Computed values

[rev-vdW-DF2] (101) surface of α-cristobalite SiO2 with 4.9 Q³ silanols/nm², band of the torsion of OH bonded to Si (the 3rd highest in wavenumber of 3 such; one mode per cell) at the reacting site after the step Si-O-H* + HfCl4 → Si-O-HfCl3* + HCl (earlier: SiCl4 binds at O-H and loses Cl as HCl, then H2O replaces the grafted group's Cl with OH, releasing HCl (three times)), slab model with a cell area of 1.6 nm² (remark: such values missed their lab check in r2SCAN+rVV10; the product may have lower forms; less sure, as it couples to atoms that were held): harmonic wavenumber = 480 cm-1